crystal; system; method; remark; result
gas-phase dissociation TaCl4(OEt)⁺ → TaCl3(OEt)⁺ + Cl; -; ωB97M-V//ωB97X-D3(BJ); not checked against measurements; dissociation energy at 0 K 0.52 eV
aqueous cleavage of the Hf-O bond of Hf(OH)3-OTi(OH)3 (a cluster model of doped or mixed HfO2) by water; model with 3 extra explicit waters, bond hydrolysis in pure water; B3LYP-D4/C-PCM; "this method missed its lab check; the metal has fewer neighbors than in many solids, so may react far more easily than its film; the metal may hold too few waters; ωB97M-V's barriers on metals are below measured ones; forms with a further bridge, which can be much lower, were left out"; free energy rise between the two structures that determine the ωB97M-V barrier (25 °C) 66.9 kJ/mol
reaction HF* → F* + H* on Al-terminated θ-CuAl2(001) precovered with 10.9 F per nm²; supercell area of 1.46 nm²; rev-vdW-DF2; "this method missed its lab check on clean surfaces' barriers; the layer has a lower arrangement that the search missed; the barrier may be too high, as the path starts above the reactants' lowest state; the surface itself rearranges; counts from the reactant's rearranged layer; the top may be too high, as its layer is in a higher form than the reactant's; the search may have missed a lower arrangement of the layer; may include a further rebuilding of the surface; any barrier to entering the layer is left out; the saddle is mainly another motion than the bond's breaking"; saddle-point energy with respect to the gaseous reactant 0.04 eV
hydroxylated m-ZrO2(-111) with 4.5 × 10¹⁴ bridging OH/cm²; "reaction O-[C4H12NSi]* + Hf(NMe2)4 → O-Hf(NMe2)3* + [C4H12NSi]NMe2* (Hf(NMe2)4 = tetrakis(dimethylamido)hafnium) at a full inhibitor layer of bis(dimethylamino)dimethylsilane (bound by SiMe2(NMe2)2 + H* → SiC4H12N* + C2H7N; 2.3 per nm²), less one molecule per cell,, surface cell area 1.33 nm²"; ωB97M-V//r²SCAN+rVV10; not checked against measurements; reaction energy before product desorption, relative to the separated reactants 0.21 eV
amorphous InGaZnO_x (In/Ga/Zn molar ratio 1/3/2); "O atom (bonded to 3 Ga; 2.71 Å from the defect) at an O vacancy holding one H (charge -1; as H on metal; the missing O was bonded to 2 Ga and 1 Zn; nearest metals Zn at 1.2 Å, Ga at 1.8 Å, Ga at 2.2 Å, Zn at 3.1 Å and Zn at 3.6 Å)"; DFT (r2SCAN); "such values missed their lab check; a learned potential made the glass; metals trap two of the electrons, and in HSE06 such forms are almost never as stable as charge +1; includes a lasting rearrangement of the glass"; "oxygen-17 quadrupolar coupling C_Q 5.61 MHz; quadrupolar asymmetry 0.33"
the gas-phase reaction Zn(dmp)2 → Zn(dmp) + dmp; dmp: 3-dimethylaminopropyl; r²SCAN-D4//PBE0-D3(BJ); not checked against measurements; bond strength as the dissociation enthalpy at T = 298 K 300.8 kJ/mol
an isolated pair of neutral Al and Pt atoms; lowest electronic state found, head-on collision, by centre-of-mass energy; scalar-relativistic r²SCAN; not checked against measurements; "turning-point distance for a collision energy of 300 eV 0.796 angstrom; turning-point distance for a collision energy of 1000 eV 0.564 angstrom; turning-point distance for a collision energy of 3000 eV 0.3928 angstrom"
a-SiCN:H with 39 at.% H (modeled as Si36N22C28H54); one HCl molecule, saddle point at one cell's diffusion bottleneck, centred 0.97 Å from the closest atom of the pristine glass, with a shortest contact of 1.86 Å (H–H); r²SCAN+rVV10; "the glass is a bond-switching model; for the intact gas, which may also react with the glass; the gas reacts beyond the saddle; one of the path's saddles is unconfirmed, so the barrier may be too low; the top is approximate, as no saddle converged"; "highest harmonic frequency from the guest-only partial Hessian 2880 1/cm; 2nd highest harmonic frequency of the guest (host atoms fixed) 370 1/cm; harmonic vibrational frequency of the guest's 3rd highest mode with the glass atoms frozen 280 1/cm; 4th highest harmonic vibrational wavenumber of the guest in the rigid glass 170 1/cm; 5th highest harmonic vibrational wavenumber of the guest in the rigid glass 120 1/cm"
Si(111), with one Cl on each top Si atom; "etch step (*Si)2SiCl2 + F2(g) → (*Si)SiCl2F + *SiF (F2 breaking the Si-Si back bond; once the site has reacted with 1 Cl2), 1.15 nm² cell"; r²SCAN+rVV10; "a structure isn't fully relaxed; an adsorbed atom starts beneath the surface; includes the strain of a crowded layer"; "ΔZPE of activation from the adsorbed state -0.03 eV; ZPVE correction to the saddle-point energy relative to isolated reactants -0.02 eV"
amorphous InGaZnO_x (In/Ga/Zn molar ratio 4/1/1); "O atom (bonded to 3 In and 1 Ga; 2.73 Å from the defect) at an O vacancy holding two H (charge 0; as two H on metals; the missing O was bonded to 2 In, 1 Ga and 1 Zn; nearest metals Ga at 2.0 Å, In at 2.4 Å, Zn at 2.4 Å, In at 2.5 Å and In at 3.2 Å)"; HSE06 on r²SCAN geometries; "such values missed their lab check; a learned potential made the glass"; oxygen-17 quadrupolar coupling C_Q -1.94 MHz
amorphous InGaZnO_x (In/Ga/Zn molar ratio 3/2/1); "O atom (bonded to 1 In and 2 Ga; 2.85 Å from the defect) at interstitial H (charge +1; as a hydroxyl; nearest metals Ga at 2.4 Å, Ga at 2.7 Å, In at 2.8 Å, Ga at 3.1 Å and Ga at 3.4 Å)"; HSE06 on r²SCAN geometries; "such values missed their lab check; a learned potential made the glass"; oxygen-17 quadrupolar coupling C_Q 6.26 MHz
a stack of MoS2, WS2 and MoS2 (bottom to top) in AbA BcB CbC stacking; sites lettered from the bottom, anions in capitals, strained to a common lattice; rev-vdW-DF2; not checked against measurements; "interlayer distance between the facing atomic planes of layers 1 and 2 from the bottom 3.038 angstrom; interlayer distance between the facing atomic planes of layers 2 and 3 from the bottom 3.051 angstrom"
substitutional chlorine impurity (Cl_O) in amorphous In-Ga-Zn-O of composition In:Ga:Zn = 1:4:1; at the position of a host O atom formerly bound to Ga (1.83 Å), Ga (1.92 Å) and Ga (2.15 Å); HSE06 (relaxed in HSE06); "a learned potential made the glass; not checked against measurements; one site in one model"; "reaction energy ΔE for V_O (charge 0) + ½Cl2 → filled site (charge +1) with E_F at the conduction band minimum (negative if favourable) -1.53 eV; reaction energy ΔE for V_O (charge +2) + ½Cl2 → filled site (charge +1) with E_F at the conduction band minimum (negative if favourable) -1.90 eV"
ionizing electron–Mo(NH2)3 collision in the gas phase that yields the Mo(NH2)2 cation, a neutral NH2 fragment and 2 free electrons; -; PBE0-D3(BJ)//ωB97X-D3(BJ); not checked against measurements; thermodynamic threshold (T = 0 K) 10.34 eV
reaction Al(CH3CH(CH2)CH3)* + H* → Al* + CH3CH(CH3)CH3* on Al-terminated RuAl(100); -; harmonic transition-state theory on RPBE//rev-vdW-DF2; a lower minimum lies just before the saddle; "base-10 logarithm of the per-site forward rate constant in s⁻¹ at 200 °C and unit coverages -0.1; base-10 logarithm of the per-site forward rate constant in s⁻¹ at 300 °C and unit coverages 2.2; base-10 logarithm of the per-site forward rate constant in s⁻¹ at 400 °C and unit coverages 3.9"
AsF2 + O⁻ channel of DEA to gaseous AsOF2; -; ωB97M-V//ωB97X-D3(BJ); not checked against measurements; thermodynamic threshold (T = 0 K) 1.85 eV
melt-quenched amorphous InGaZnO4 (quench rate 3 K/ps); "O atom (bonded to 2 Ga and 1 Zn; 2.84 Å from the defect) at an O vacancy holding one H (charge -1; as H on metal; the missing O was bonded to 1 In, 1 Ga and 2 Zn; nearest metals Ga at 1.7 Å, Zn at 1.9 Å, In at 2.4 Å, Zn at 2.5 Å and Ga at 3.5 Å)"; DFT (r2SCAN); "such values missed their lab check; a learned potential made the glass; it may ionize in a larger cell; metals trap two of the electrons, and in HSE06 such forms are almost never as stable as charge +1"; "oxygen-17 quadrupolar coupling C_Q 4.71 MHz; quadrupolar asymmetry 0.30"
hydrogenated amorphous silicon carbide (SiC:H) with 42% H (modelled as Si40C44H60); one Kr atom; transition-state theory on PBE0-D3(BJ) on r²SCAN+rVV10 geometries; "not checked against measurements; the glass is a bond-switching model; uncertain by an order of magnitude or more; a real film may be far more permeable"; "base-10 logarithm of the dilute-gas permeability P in mol/(m s Pa) at 25 °C, median across 5 cells -58.7; base-10 logarithm of the dilute-gas permeability P in mol/(m s Pa) at 200 °C, median across 5 cells -42.3; base-10 logarithm of the dilute-gas permeability P in mol/(m s Pa) at 400 °C, median across 5 cells -34.0"
Ta(NH3)Cl3 adsorbed on N-terminated ε-TaN(10-11); -; rev-vdW-DF2; this method missed its lab check; reaction energy to form it from solid tantalum and gaseous HCl, NH3 and H2 -6.82 eV
amorphous InGaZnO_x (In/Ga/Zn molar ratio 4/2/3); "In atom (bonded to 4 O; 2.86 Å from the defect) at an O vacancy holding one H (charge -1; as H on metal; the missing O was bonded to 1 In, 1 Ga and 1 Zn; nearest metals Zn at 1.8 Å, In at 1.8 Å, In at 2.8 Å, In at 2.9 Å and Ga at 3.1 Å)"; DFT (r2SCAN); "such values missed their lab check, which had only other elements; a learned potential made the glass; metals trap two of the electrons, and in HSE06 such forms are almost never as stable as charge +1"; "¹¹⁵In NQCC (C_Q) 304 MHz; quadrupolar asymmetry 0.87"
hydrogenated amorphous carbon (a-C:H, 36 at.% H, C96H54 cell); one Ne atom, at rest in the deepest energy well of a single cell, centered 2.71 Å from the closest atom of the undisturbed matrix, with a closest contact of 2.72 Å between Ne and H; r²SCAN+rVV10; the glass is a bond-switching model; "net Bader charge of the neon atom -0.02 e; maximum displacement d_max of any glass atom 0.01 angstrom; strain energy E_strain of the host glass 0.00 eV"
the Σ51 (551)[1-10] symmetric tilt grain boundary in fcc Cu; -; DFT (r2SCAN); not checked against measurements; work of separation, W_sep 2.86 J m⁻²
α-cristobalite SiO2(101) with 4.9 NH2 per nm²; "band of the rock of NH2 bonded to Si (mixed with the Si-N stretch of NH2 bonded to Si; motion of the slab's own bonds; 8 modes per cell) at the reacting site before the step N-H* + HfCl4 → N-HfCl3* + HCl, 1.6 nm² cell"; r²SCAN+rVV10; "such values missed their lab check in r2SCAN+rVV10; one of several forms of this termination"; "harmonic wave number of the lowest-energy mode in the band 874 1/cm; harmonic wavenumber of the highest mode in the band 920 1/cm; harmonic wavenumber for polarization perpendicular to the surface 900 1/cm; ω_harm (E ∥ surface) 910 1/cm"
isolated neutral In–Te atom pair; lowest-energy electronic solution found, head-on encounter, energy as E_CM; scalar-relativistic ωB97M-V; not checked against measurements; "turning-point distance for a collision energy of 1 eV 2.034 angstrom; turning-point distance for a collision energy of 3 eV 1.942 angstrom; turning-point distance for a collision energy of 10 eV 1.758 angstrom; turning-point distance for a collision energy of 30 eV 1.524 angstrom; turning-point distance for a collision energy of 100 eV 1.242 angstrom; turning-point distance for a collision energy of 300 eV 0.996 angstrom"